First-principles data

HSE06 hybrid DFT gives S on the Se site in F2Mn2OSe2Sr2 [I4/mmm] (1/8 substitution) a substitution energy E_sub of -0.14 eV.
DFT (PBEsol) gives Sn on the Ir site in Ir2La5O12 [C2/m] (1/4 substitution) (remark: doubtful: a missing or small moment may come from starting with too little spin, or none) a DOS near E_F (about ±0.4 eV) of 0.321 states/eV per atom.
TM gives C6Hf2Ta3V [P3m1] a DOS near E_F (about ±0.4 eV) of 0.302 states/eV per atom.
MS1 predicts that a neutral vacancy on the N sublattice in Ge2N4Sn [I-42d] (28-atom cell, chemical potentials of the pure elements) (remark: doubtful: it includes the strain energy of another functional's geometry) has a formation energy of 1.71 eV.
TM gives a neutral vacancy on the Hf sublattice in ordered Hf0.5Ti1.5C [P-3m1] (36-site supercell) a DOS near E_F (about ±0.4 eV) of 0.803 states/eV per atom.
TPSS predicts that a 2D sheet of HfS8TiZr2 [P2] (number of layers: 1) has an electron affinity of 5.48 eV.
r2SCAN+rVV10 gives Mn on the Al site in Al2Ru [I4/mmm] (1/32 substitution) a total spin moment m_s of the cell of 4 μ_B and a maximum atom-resolved spin moment of 3.821 μ_B.
TM gives Mg2InCr3S8 [R-3m] (remark: not the ground state) a calculated max. energy gap near E_F of 1.037 eV and a calculated energy separation between the highest filled and lowest empty states of 1.037 eV.